Calculated properties

compound & case & method & remark & result \\
\hline
unimolecular decomposition POCl$_{3}$⁻ → Cl⁻ + POCl$_{2}$ in vacuum & - & ωB97M-V//ωB97X-D3(BJ) & not checked against measurements & dissociation energy at 0 K 1.75 eV \\
aqueous cleavage of the Al-O bond of [Al(OH)3-OSi(OH)3]⁻ (a cluster model of a silicate of Al) by HF with H3O⁺ & 3 extra explicit H2O, [preassociated etchant] = 1 M, via initial coordination of the entering group to the metal & ωB97M-V/SMD//B3LYP-D4 & this method missed its lab check; the metal has fewer neighbors than in many solids, so may react far more easily than its film; the metal may hold too few waters; ωB97M-V's barriers on metals are below measured ones; forms with a further bridge, which can be much lower, were left out & gas-phase electronic part of the Gibbs energy barrier at 25 °C 26.7 kJ/mol; continuum solvation part of the Gibbs energy barrier at 25 °C 2.8 kJ/mol; zero-point part of the Gibbs energy barrier at 25 °C 3.7 kJ/mol; thermal enthalpy part of the Gibbs energy barrier at 25 °C -5.5 kJ/mol; entropic (-TΔS) part of the Gibbs energy barrier at 25 °C 12.8 kJ/mol \\
CH$_{3}$NCH$_{2}$ surface species on a Mo$_{3}$Si(110) slab with silicon termination & - & RPBE//rev-vdW-DF2 & the same calculation in rev-vdW-DF2 missed its lab check & adsorption energy (negative if bound) -0.68 eV; formation energy (against CH4(g), NH3(g) and H2(g)) 2.64 eV \\
gaseous CF3CH=CF2⁻ & doublet, anion of: 1,1,3,3,3-pentafluoropropene & ωB97X-D3(BJ) & - & least positive Hirshfeld charge on one F atom -0.17 e; most positive Hirshfeld charge on one F atom -0.14 e; least positive Hirshfeld charge on one C atom that bears no H -0.06 e; most positive Hirshfeld charge on one C atom that bears no H 0.14 e; Hirshfeld charge on the CH group -0.32 e; lowest Hirshfeld spin population on one F atom 0.01 \\
amorphous 5:1:6 indium-gallium-zinc oxide & O atom (neighbours Zn at 1.98 Å (which has 5 O), In at 2.19 Å (4 O), In at 2.23 Å (6 O), In at 2.29 Å (5 O); 3.08 Å from the defect) at an O vacancy (charge +1; the missing O was bonded to 2 In and 2 Zn; nearest metals Zn at 2.0 Å, In at 2.0 Å, In at 2.1 Å, Zn at 2.2 Å and Zn at 3.1 Å) & DFT-r2SCAN & not checked against measurements; a learned potential made the glass; it may ionize in a larger cell; this form is never the stable one in HSE06 & isotropic ¹⁷O hyperfine coupling -60.5 MHz; principal ¹⁷O hyperfine value (smallest in size) -47.9 MHz; principal ¹⁷O hyperfine value (middle in size) -48.1 MHz; principal ¹⁷O hyperfine value (largest in size) -85.4 MHz \\
one Cl atom replacing one O atom in amorphous In-Ga-Zn oxide (In:Ga:Zn atomic ratio 3:2:1) & Fermi level at the CB minimum, reservoirs ½Cl$_{2}$ and ½O$_{2}$ & DD-PBE0 & a learned potential made the glass; not checked against measurements; some of its traps are shallow in r2SCAN, and may ionise in a larger cell & standard deviation over sites of the formation energy (charge -1) 0.77 eV \\
amorphous-phase HfO$_{2}$ & reaction Hf-O + H2 → Hf-H + H-O of one molecule with one Hf-O bond, single 2.35 Å bond picked for low TS energy, attacked Hf 6-fold coordinated by O, leaving O 3-fold coordinated by Hf with its other bonds at 101° and 139° to this one & r²SCAN+rVV10 & a learned potential made the glass & computed gap of the cell at Γ (before the molecule comes) 4.54 eV; computed gap of the cell at Γ (with the molecule beside it, before it reacts) 4.59 eV; computed gap of the cell at Γ (at the transition state) 4.49 eV; computed gap of the cell at Γ (in the product) 4.54 eV \\
one zirconium atom on an unsupported, defect-free monolayer of 1T-HfS$_{2}$ & - & r²SCAN+rVV10 & this method missed its lab check; may not be converged & binding energy (at its deepest site, against the free atom, positive if bound) 4.85 eV; energy relative to the free atom (at the transition state for passing through) -1.70 eV; energy relative to bulk Zr (at its deepest site) 1.11 eV; energy relative to bulk Zr (at the transition state for passing through) 4.26 eV \\
dissociative electron attachment to gas-phase NFCl$_{2}$ yielding Cl⁻ and NFCl & - & ωB97M-V//ωB97X-D3(BJ) & not checked against measurements & thermochemical threshold energy at 0 K -2.07 eV \\
amorphous SiO$_{2}$ surface with an OH density of 4.1 nm⁻² & reaction C11H19O2* + H2O → Hthd + OH* at a full inhibitor layer of 2,2,6,6-tetramethyl-3,5-heptanedione (enol) (bound by Hthd + OH* → C11H19O2* + H2O; 1.4 per nm²), 1.45 nm² supercell, gas pressure 10 Pa & transition-state theory on rev-vdW-DF2//r²SCAN+rVV10 & r2SCAN+rVV10 missed its lab check on layers' densities and losses; one patch of a glass that a learned potential made; the loss may only thin the layer; the reference surface relaxed to a lower form; the slab has a lower form & log10 of the net rate per site in s⁻¹, ignoring competing reactions (150 °C) -8.6; log10 of the net rate per site in s⁻¹, ignoring competing reactions (250 °C) -6.9; log10 of the net rate per site in s⁻¹, ignoring competing reactions (350 °C) -5.7; log10 of the net rate per site in s⁻¹, ignoring competing reactions (450 °C) -4.9 \\
gas-phase oxidative-addition pathway from IrCl₃ + NH₃ to IrH(NH₂)Cl₃ & - & PW6B95-D3(BJ)//ωB97X-D3(BJ) & the same calculation in ωB97M-V missed its lab check on activation energies; spin-contaminated; strong spin-orbit coupling is left out & activation enthalpy at 298 K (from separated reactants, singlet path) 6.6 kJ/mol \\
indium gallium oxide (amorphous, 3 In per 1 Ga) & O atom (bonded to 4 In at 2.14 to 2.47 Å), no defects, quench #2 & HSE06 on r²SCAN geometries & such values missed their lab check; a learned potential made the glass & quadrupole coupling C_Q of ¹⁷O -1.98 MHz \\